First-principles data

compound & case & functional & remark & result \\
\hline
gaseous WF4 & - & ωB97M-V//PBE0-D3(BJ) & - & spin multiplicity of the ground state 1 \\
gaseous AlMeCl⁻ & anion of: chloro(methyl)aluminium & ωB97M-V//ωB97X-D3(BJ) & - & ground-state multiplicity 1 \\
gaseous Ru(EtCp)Me⁻ & anion of: (ethylcyclopentadienyl)(methyl)ruthenium & ωB97M-V//ωB97X-D3(BJ) & a ground state's spin is unsure & ground-state multiplicity 2 \\
gaseous MoCl4(PMe3)2⁻ & anion of: tetrachlorobis(trimethylphosphine)molybdenum & ωB97M-V//ωB97X-D3(BJ) & - & ground-state multiplicity 4 \\
gaseous Fe(OH)2⁻ & anion of: dihydroxoiron & ωB97M-V//ωB97X-D3(BJ) & - & ground-state multiplicity 4 \\
gaseous Hf(NMe2)2(OiPr)⁻ & anion of: bis(dimethylamido)(isopropoxo)hafnium & ωB97M-V//ωB97X-D3(BJ) & - & ground-state multiplicity 1 \\
gaseous Mo(NH2)3 & name: triamidomolybdenum & ωB97M-V//ωB97X-D3(BJ) & - & ground-state multiplicity 4 \\
gaseous NiCl(OH)⁺ & cation of: chloro(hydroxo)nickel & ωB97M-V//ωB97X-D3(BJ) & - & ground-state multiplicity 4 \\
gaseous Mo(cyclo[C(CHCH3)CHCHCHCHCH])(PhEt) & PhEt: ethylbenzene & ωB97M-V//ωB97X-D3(BJ) & - & ground-state multiplicity 2 \\
gaseous Fe(nacnac)3 & nacnac: N,N'-dimethyl-2,4-pentanediiminato & ωB97M-V//PBE0-D3(BJ) & a ground state's spin is unsure & spin multiplicity of the ground state 2 \\
gaseous TiCp(NMe2) & name: (cyclopentadienyl)(dimethylamido)titanium & ωB97M-V//ωB97X-D3(BJ) & - & ground-state multiplicity 3 \\
gaseous NiBr(NH2)⁺ & cation of: amidobromonickel & ωB97M-V//ωB97X-D3(BJ) & a ground state's spin is unsure; spin-contaminated & ground-state multiplicity 2 \\